{"compound": "ordered CuSe0.5Te0.5", "space_group": "P-6m2", "system": "-1.6% [0001] uniaxial strain", "method": "r2SCAN", "calculated band gap [eV]": 0.00}
{"compound": "dhcp Al", "system": "at a pressure of 1.5 GPa", "lab value": "Al (Fm-3m) at ambient pressure: band gap 0 eV (a metal, no gap)", "method": "r2SCAN", "calculated band gap [eV]": 0.00}